DFT results

Compound, Space group, System, experimental value, Method, Remark, VBM depth below vacuum [eV]
tetragonal zirconia, -, "(100)-oriented surface, film 9.0 angstroms in thickness", -, DFT (PBE), -, 5.07
monoclinic LiAsSe2, C2/m, "(110)-oriented surface, film 10.9 angstroms in thickness", -, HSE06+D3(BJ), -, 5.47
tetragonal In3As2Sb, I-4m2, "(100)-oriented surface, film 8.8 angstroms in thickness", -, HSE06 hybrid DFT, -, 5.06
rhombohedral YOF, R-3m, "(0001) surface, 6.3 Å film", -, HSE06@PBE, -, 7.60
rock-salt cadmium oxide, -, "(001)-oriented surface, film 4.7 angstroms in thickness", -, RPBE, -, 4.79
rhombohedral WSSe, R3m, "two-dimensional (2D) nanosheet, 1-layer slab", -, DFT-LDA, doubtful, 5.46
2H-ScCuO2, P63/mmc, "(11-20)-oriented surface, film 8.0 angstroms in thickness", -, optB86b-vdW, -, 4.41
β-germanium nitride, P63/m, "(0001)-oriented surface, film 7.8 angstroms in thickness", -, DFT (PBE), -, 5.94
HfZrO4, P21/m, "(010) surface, 3.6 Å film", -, HSE06@PBE, -, 7.26
wurtzite aluminum nitride, -, "(10-10)-oriented surface, film 8.1 angstroms in thickness", "AlN (P63mc): ionisation energy 9.5 eV (air-exposed epitaxial film, unchanged after sputter and anneal, synchrotron ARUPS)", vdW-DF-cx, -, 5.66
orthorhombic bismuth selenide (Bi2Se3), Pnma, "(100)-oriented surface, film 5.8 angstroms in thickness", -, HSE06 hybrid DFT, -, 5.76
TaNbO5, Pmn21, "(100) surface, 3.9 Å film", -, PBE+rVV10L, -, 6.78
InAlSb2, P3m1, "(11-20) surface, 8.9 Å film", -, DFT-LDA, -, 5.13
wurtzite aluminum antimonide, -, "(11-20)-oriented surface, film 13.1 angstroms in thickness", AlSb (F-43m): ionisation energy 5.2 eV, RPBE, -, 4.82
SnSiGe2, P3m1, "(11-20) surface, 4.1 Å film, hydrogen-capped", -, DFT-LDA, -, 5.29
chalcopyrite magnesium silicon nitride, I-42d, "(110)-oriented surface, film 4.9 angstroms in thickness", -, rev-vdW-DF2, -, 5.26